DFT results

PbHgS2 [Pmc21] by HSE03 -> calculated band gap 1.81 eV
As4Se4Br3Cl [Cm] by r2SCAN+rVV10 (remark: doubtful: it includes the strain energy of another functional's geometry) -> energy of formation -0.40 eV/atom
W3Sn [Pm-3n] by DFT (r2SCAN) -> lowest optical phonon at the zone centre (negative if imaginary) 81.24 cm⁻¹
Zn2OSe [I-42d] by DFT (PBEsol) -> hole mass (harmonic mean over directions) 0.244 m_e
Cu2IrZn [P4/mmm] by BEEF-vdW -> energy of formation -0.08 eV/atom
ScTiIr2 [Cmmm] by PBEsol+DMFT -> calculated band gap 0.00 eV
Cs2Ta2TeSSe4 [P1] by rev-vdW-DF2 -> energy of formation -1.03 eV/atom
W3RhAl4 [Cmmm] by DFT (r2SCAN) -> volume 14.8 Å³/atom